DFT results

Ti2ON2 (P1)
functional: r2SCAN
electron effective mass: 0.95 electron masses

monoclinic C13H12N2O4 (No. 4)
functional: r2SCAN+rVV10
electron effective mass: 5.30 electron masses

NiGaCrO4 (Imma)
functional: r2SCAN+U
electron effective mass: 1.20 electron masses

orthorhombic CsLiMo3O10 (No. 62)
functional: r2SCAN
electron effective mass: 2.40 electron masses

tetragonal DyCrO4 (No. 98)
functional: r2SCAN+U
electron effective mass: 4.10 electron masses

hexagonal MgS (No. 176)
functional: r2SCAN+rVV10
electron effective mass: 0.35 electron masses

MnH2Cl4 (C2/m)
functional: r2SCAN+U+rVV10
electron effective mass: 2.00 electron masses

monoclinic C14H10HgN6S2 (No. 15)
functional: r2SCAN+rVV10
electron effective mass: 1.90 electron masses

tetragonal Rb2SeBr4Cl2 (No. 139)
functional: r2SCAN+rVV10
electron effective mass: 0.42 electron masses

cubic AuInCr4S8 (No. 216)
functional: r2SCAN
electron effective mass: 0.17 electron masses

Rb3Cd2Cl7 (I4/mmm)
functional: r2SCAN+rVV10
electron effective mass: 0.48 electron masses

trigonal CsRbSn2Bi2 (No. 156)
functional: r2SCAN+rVV10
electron effective mass: 0.22 electron masses

rhombohedral GeWF6 (No. 148)
functional: r2SCAN+U
electron effective mass: 20.00 electron masses

Tl3UGe2Se6 (C2/m)
functional: r2SCAN+rVV10
electron effective mass: 2.80 electron masses

trigonal BiTiSbO6 (No. 149)
functional: r2SCAN
electron effective mass: 1.10 electron masses

tetragonal Li2PuAsN (No. 140)
functional: r2SCAN
electron effective mass: 0.43 electron masses

orthorhombic Ba2Lu2O5 (No. 46)
functional: r2SCAN
electron effective mass: 0.56 electron masses

Rb2WF6 (P-3m1)
functional: r2SCAN+U
electron effective mass: 12.00 electron masses

CaMg(TeO3)2 (C2/c)
functional: r2SCAN
electron effective mass: 1.90 electron masses

monoclinic RbKAuP (No. 11)
functional: r2SCAN+rVV10
electron effective mass: 0.32 electron masses

TlBiMn2O6 (R3)
functional: r2SCAN+U
electron effective mass: 0.99 electron masses

trigonal K4H3Br (No. 164)
functional: r2SCAN+rVV10
electron effective mass: 0.56 electron masses

orthorhombic PbH4Se (No. 63)
functional: r2SCAN+rVV10
electron effective mass: 0.33 electron masses

triclinic NiV3S6 (No. 2)
functional: HSE06
electron effective mass: 1.00 electron masses